{"formula": "magnesium oxide", "case": "Zr_Mg, charge +2, atom: Mg with 6 O at 2.04 to 2.17 Å, 3.1 Å from the defect", "xc": "DFT-r2SCAN", "ground-state Bader charge of Mg [e]": 1.67, "Mg Bader charge variation ΔQ with respect to the perfect lattice [e]": 0.00}
{"formula": "Si2N2O", "sg": "Cmc21", "case": "B on Si's site next to interstitial H, charge 0, C1 symmetry, local vibrational mode: the highest of 2, mainly a stretch of O-H", "xc": "DFT-r2SCAN", "harmonic frequency shift on replacing the defect's hydrogen with deuterium [cm^-1]": -1032.4, "harmonic H/D frequency ratio with the defect's H replaced by D": 1.374, "change in harmonic vibrational frequency on ¹⁸O labelling of one ¹⁶O lying 0.96 Å from the H of the defect [cm^-1]": -12.4}
{"formula": "Sc2O3 (amorphous)", "case": "reaction Sc-O + H2O → Sc-OH + H-O of one molecule with one Sc-O bond, for one 2.04 Å Sc–O linkage taken as typical, its attacked Sc having 5 bonds to O and its outgoing O bridging 4 Sc at 88°, 89° and 134° to the linkage", "xc": "r2SCAN+rVV10", "remark": "a learned potential made the glass; other bonds change too; the molecule falls apart with no barrier; the attacked bond doesn't fully break", "ZPVE contribution to the reaction energy ΔE_r (w.r.t. the gas-phase reactant and guest-free glass) [eV]": 0.11}
{"formula": "wurtzite GaN with B on 2.08% of the cation sites", "case": "stress-free, one quasi-random Ga47BN48 cell", "xc": "DFT-PBEsol", "remark": "not checked against measurements", "squared thickness-mode coupling factor k_t² [%]": 1.4}
{"formula": "dissociation of adsorbed SiH3SiH2 into adsorbed SiH3 and SiH2 on Si-terminated hexagonal MoSi2(10-11)", "xc": "optB88-vdW//rev-vdW-DF2", "remark": "the same calculation in rev-vdW-DF2 missed its lab check; a bond is so stretched that an adsorbate may be little more than its pieces; further bonds break past the saddle", "activation barrier relative to the adsorbed reactant [eV]": 0.31}
{"formula": "SiO2(101) (α-cristobalite, OCH3 coverage 4.9 nm⁻²)", "case": "reaction BuSH → SBu* + H* (by S-H scission, opening one of the surface's Si-O bonds; BuSH = butanethiol), 1.63 nm² periodic slab model", "xc": "optB88-vdW//r2SCAN+rVV10", "remark": "r2SCAN+rVV10 missed its lab check on barriers", "activation energy from the adsorbed state [eV]": 1.90, "apparent activation energy relative to the separated reactants [eV]": 1.28}
{"formula": "cubic boron arsenide", "case": "Zn_i, +2 charge state, 1 × 10²⁰ defects per cm³, excluding phonon scattering by free carriers", "xc": "r2SCAN + T-matrix and Boltzmann transport", "remark": "this method missed its lab check on dopants that give free carriers", "LTC at 300 K with a 20 nm boundary MFP [W/m·K]": 16.8, "LTC at 300 K with a 100 nm boundary MFP [W/m·K]": 39.0, "LTC at 300 K with a 1000 nm boundary MFP [W/m·K]": 70.7}
{"formula": "N substituting for one Ti atom 4.2 Å beneath the Si-terminated (021) surface of C49-TiSi2", "case": "axes a < c < b, N relaxes off the site", "xc": "rev-vdW-DF2", "remark": "this method missed its lab check on pure metals; the real surface would probably be partly covered by its own adatoms", "substitutional incorporation energy (N source: gaseous NH3 minus 3/2 H2, Ti sink: crystalline Ti) [eV]": 3.41, "segregation energy relative to the equivalent site 4.5 Å below the surface (negative if this site is favored) [eV]": -0.29}
{"formula": "diamond cubic Si", "sg": "Fd-3m", "case": "interstitial In, in the lowest form on its migration path", "xc": "DFT-HSE06", "remark": "a rival form or path lies close; the same calculation in r2SCAN missed its lab check", "V_rel (q = +1, E_F = VBM) [Å3]": 21.0, "relaxation volume ΔV_rel of the +1 charge state, Fermi energy at the conduction band edge [Å3]": 18.1}
{"formula": "amorphous InGaZnO4 of low density (5.53 g/cm³)", "case": "O atom (bonded to 3 In and 1 Zn; to 4 In without the defect; 3.00 Å from the defect) at an O vacancy (charge +2; the missing O was bonded to 2 In and 2 Zn; nearest metals In at 2.0 Å, Zn at 2.5 Å, In at 2.6 Å, Zn at 3.1 Å and Zn at 3.3 Å)", "xc": "DFT-r2SCAN", "remark": "such values missed their lab check; a learned potential made the glass; includes a lasting rearrangement of the glass", "C_Q(¹⁷O) [MHz]": 3.60, "asymmetry parameter η of the electric field gradient tensor": 0.45}
{"formula": "RuO4 adsorbed on the hydroxylated (-111) surface of monoclinic HfO2 carrying 2.3 terminal OH, 2.3 bridging OH and 2.3 H2O per nm²", "case": "adsorbed as the whole molecule, 0.76 per square nanometre", "xc": "ωB97M-V//r2SCAN+rVV10", "remark": "not checked against measurements; a bond of the surface opens", "energy of adsorption, negative when adsorption is favorable [eV]": -0.59}
{"formula": "saturated AlN(10-10) with one Al–NH2 bond per topmost Al and one N–H bond per topmost N", "case": "band of the wag of NH2 bonded to Al and Hf (mixed with the twist of NH2 bonded to Al and Hf; 2 modes per cell) at the reacting site after the step N-H* + Hf(NEtMe)4 → N-Hf(NEtMe)3* + HNEtMe, slab model with a cell area of 0.9 nm²", "xc": "DFT-PBEsol", "remark": "not checked against measurements; the product may have lower forms", "infrared intensity I_⊥ (per cell, field perpendicular to the surface plane) [km/mol]": 73}
{"formula": "CuAu-I ordered In0.5Ga0.5As", "sg": "No. 115", "case": "Zr_i, chemically ordered alloy, most stable configuration on the diffusion path", "xc": "DFT-r2SCAN", "remark": "not checked against measurements", "lowest of the three principal elastic dipole components, charge +2, Fermi level pinned to the VBM (positive = lattice dilation) [eV]": 9.2, "second-largest principal value of the elastic dipole tensor P_ij at q = +2 with the Fermi level at the valence band edge (positive sign for expansion) [eV]": 15.7, "P_max(q = +2, E_F = E_VBM), largest eigenvalue of the elastic dipole tensor (positive = expansion) [eV]": 18.0}
{"formula": "B-substituted wurtzite AlN (16.7% of all cation sites) with substitution limited to every second c-plane cation layer", "case": "fully relaxed Al40B8N48 supercell, single-domain", "xc": "DFT-HSE06", "remark": "not checked against measurements", "piezoelectric stress constant e33 [C/m²]": 1.59, "piezoelectric stress constant e31 [C/m²]": -0.46, "piezoelectric stress constant e15 [C/m²]": -0.24, "piezoelectric modulus e31,f of a laterally clamped film [C/m²]": -0.92}
{"formula": "a-In–Ga–Zn–O with cation ratio In:Ga:Zn = 1:2:1", "case": "O atom (bonded to 2 In and 1 Ga; 2.76 Å from the defect) at interstitial H (charge -1; as H on metal; nearest metals Zn at 1.7 Å, In at 2.0 Å, In at 2.6 Å, Zn at 3.0 Å and Ga at 3.1 Å)", "xc": "HSE06 on r2SCAN geometries", "remark": "such values missed their lab check; a learned potential made the glass; usually not the lowest form at this charge", "C_Q(¹⁷O) [MHz]": 4.59}
{"formula": "dissociative electron capture by gaseous NbOF2 to give NbF2 + O⁻", "xc": "PBE0-D3(BJ)//ωB97X-D3(BJ)", "remark": "not checked against measurements", "thermodynamic threshold energy at 0 K [eV]": 5.66}
{"formula": "a (110) superlattice of rutile TiO2 and ZrO2", "case": "1 and 3 cation planes in turn, stress-free, space group Pm, the ideal rutile cell's axes a ≤ b", "xc": "DFT-PBEsol", "remark": "not checked against measurements", "a-axis lattice constant [angstrom]": 4.804, "cell length b [angstrom]": 4.804, "lattice constant c [angstrom]": 3.198, "cell volume divided by the number of formula units [Å3]": 36.89, "maximum absolute deviation of the lattice angles α, β, γ from 90° [°]": 0.7}
{"formula": "the reaction CH2CHCHC* → CHCHCHC* + H* on Al-terminated RuAl(100)", "xc": "optB88-vdW//rev-vdW-DF2", "remark": "not checked against measurements", "ΔE of reaction with adsorbates at infinite separation [eV]": 0.47}
{"formula": "polar orthorhombic (Pca21) Hf0.5Zr0.5O2 with Ce on 6.25% of the cation sites", "case": "Hf15Zr15Ce2O64 SQS supercell, one configuration, matched to the polar phase's (111) plane at 0% biaxial strain, own lowest-energy orientation", "xc": "DFT-PBEsol", "remark": "not checked against measurements", "theoretical VBM–CBM gap (counting any defect levels) [eV]": 2.09}
{"formula": "complex of SiH3SiHCl2 with HN(CH3)2 resulting from gas-phase silyl group transfer between SiH3N(CH3)2 and SiH2Cl2", "case": "multiplicity = 1", "xc": "PW6B95-D3(BJ)//ωB97X-D3(BJ)", "remark": "not checked against measurements", "H − H(separated reactants) at 298 K [kJ mol⁻¹]": 16.4}
{"formula": "RhCl(PF3)2* → RhCl(PF3)* + PF3* on C2H5-precovered Rh(111) (5.1 C2H5/nm²)", "case": "periodic surface cell of 1.57 square nanometres", "xc": "rev-vdW-DF2", "Rh–P distance in the transition state, breaking bond [angstrom]": 2.84, "imaginary frequency of the transition state (magnitude, rigid slab) [cm^-1]": 81, "Q_ads^TS (Bader, net) [e]": -0.53, "E_ZPE(TS) − E_ZPE(IS) [eV]": -0.02}
{"formula": "lone Mo ad-atom on Ag(100)", "xc": "r2SCAN+rVV10", "remark": "this method missed its lab check on metal adatoms", "adsorption energy referenced to the isolated gas-phase atom (negative if bound) [eV]": -2.103}
{"formula": "ordered In0.75Al0.25As", "sg": "No. 215", "case": "P_Al, chemically ordered alloy", "xc": "DFT-HSE06", "remark": "a charge may not be stable", "ZPL for capture of a valence-band hole (initial charge state +1) [eV]": 0.71, "Franck-Condon shift d_FC for capture of a hole by a center of charge +1 [eV]": 0.22, "avg. phonon energy (h⁺ capture at q = +1) [meV]": 22, "lower-bound Huang-Rhys factor for capture of a hole by the defect with charge +1": 10.1, "classical energy barrier for hole capture by multiphonon emission at charge +1 [eV]": 0.26, "emission peak energy for radiative hole capture in charge state +1 [eV]": 0.48}
{"formula": "B-tantalum pentoxide", "case": "W_i", "xc": "DFT-r2SCAN", "remark": "this charge state isn't settled", "tungsten Bader net charge at a total defect charge of +4 [e]": 2.56}
{"formula": "amorphous indium gallium zinc oxide (In:Ga:Zn = 1:3:2 in atomic ratio) with interstitial hydrogen", "case": "168-atom cell, configuration 1, Fermi energy at the conduction band edge, ½H2 reference", "xc": "HISS", "remark": "a learned potential made the glass; not checked against measurements; includes a lasting rearrangement of the glass", "energy of formation at the most favourable site as a hydroxyl group with two neighbouring trapped electrons (charge -1) [eV]": -0.37}
{"formula": "bare Cu(111)", "case": "O atom (bonded to N, and to Cu of the surface; one of 2 alike) of intact adsorbed NO2, coverage 1.14 per nm²", "xc": "r2SCAN ΔSCF on r2SCAN+rVV10 geometries", "E_B(O 1s) (E_F = 0, calibrated to one experimental line) [eV]": 531.57}
{"formula": "gaseous GeH2(NMe2)2", "case": "name: bis(dimethylamino)germane", "xc": "ωB97M-V//ωB97X-D3(BJ)", "remark": "not checked against measurements", "vertical ionization potential [eV]": 8.11, "adiabatic ionization potential [eV]": 7.42}
{"formula": "Li2MgTl", "sg": "No. 225", "case": "r2SCAN lattice parameters and atomic positions", "xc": "r2SCAN + spin-orbit coupling", "specific Sharvin conductance, (001) plane [×10¹⁵ S/m²]": 0.580, "specific Sharvin conductance, (110) plane [×10¹⁵ S/m²]": 0.604, "specific Sharvin conductance, (111) plane [×10¹⁵ S/m²]": 0.620}
{"formula": "product complex for MoOF4 + Si(NH2)3 → MoOF3 + SiF(NH2)3 in the gas phase", "case": "doublet; second reactant: a molecular model of a K centre, which is a threefold Si with an unpaired electron; surface modeled: silicon nitride", "xc": "PBE0-D3(BJ)//ωB97X-D3(BJ)", "remark": "not checked against measurements", "H − H(separated reactants) at 298 K [kJ mol⁻¹]": -405.2}
{"formula": "gas-phase dissociative ionization e⁻ + EtCOMe → CH3CO + C2H5⁺ + 2 e⁻", "case": "parent molecule: 2-butanone", "xc": "r2SCAN-D4//ωB97X-D3(BJ)", "thermodynamic threshold energy at 0 K [eV]": 11.51}
{"formula": "gaseous SiH3(NEtMe)⁺", "case": "doublet, cation of: (ethylmethylamino)silane", "xc": "ωB97X-D3(BJ)", "Si–H distance (center to ligand) [angstrom]": 1.472, "d(Si–N) [angstrom]": 1.833, "smallest H–Si–H valence angle [°]": 113, "largest ∠H–Si–H [°]": 115, "smallest H–Si–N bond angle [°]": 103, "maximum H-Si-N angle [°]": 105}
{"formula": "TiO2 in the α-PbO2 structure with 4 Ti replaced by Zr in a cell of 8 formula units", "case": "one quasi-random structure, cell and atomic positions fully optimized", "xc": "HSE06 on r2SCAN+rVV10 geometries", "remark": "the same calculation in r2SCAN+rVV10 missed its lab check; the α-PbO2-type cell is partly reconstructed; these methods wrongly put other TiO2 phases below rutile; the α-PbO2-type cell's phonons weren't tested", "ΔE vs. rutile [meV per formula unit]": -60.9}